DFT results

crystal  space group  theory  ρ(300 K) [μΩ·cm]  measured
NbW3  Fm-3m  r²SCAN  4.7  -
HfTe  P4/nmm, no. 129  r²SCAN  86.0  -
PdIn  Pm-3m  r²SCAN  10.3  -
NiAs-type PtSb  -  r²SCAN  18.3  -
MgCu2Ge  Pnma, no. 62  r²SCAN  35.7  -
TaNb6Al  R-3m, no. 166  r²SCAN  39.8  -
DyCu2Ge2  I4/mmm, no. 139  r²SCAN  13.7  -
Ni3GaTe2  R3m, no. 160  r²SCAN  21.9  -
DyZrB4  P6/mmm, no. 191  r²SCAN  9.2  -
ordered Zr0.25Ti0.75B2  P6/mmm, no. 191  r²SCAN  6.7  -
B2 NiAl  -  r²SCAN  5.5  resistivity = 9.8 μΩ cm (CsCl structure, 298 K)
CaLuAlSi2  Pnma, no. 62  r²SCAN  25.4  -